Simulation summary

Compound & Symmetry & System & Theory & Result \\
\hline
Zr₄Ti₃ intermetallic & P6₃/m & (213̄1) slab & r²SCAN & work function 3.64 eV \\
Ti₃Bi intermetallic & Cmcm & - & PBEsol & volume 18.0 Å³ per atom \\
Hg₃VO₂F₆ & R3̄m & - & HSE06 & calculated band gap 2.52 eV \\
Y₂MnSbO₇ & C2/m & - & r²SCAN & energy of formation -2.81 eV per atom \\